Calculated properties

amorphous phase of InGaZnO₄ (3 K/ps quench), Ga atom (neighbours O at 1.83, 1.84, 1.85 and 1.86 Å; nearest metal Zn at 2.90 Å), defect-free, quenched sample 7 / r2SCAN (remark: not checked against measurements; a learned potential made the glass) / initial-state Ga 1s binding-energy shift (relative to its element's mean in the defect-free film) -0.33 eV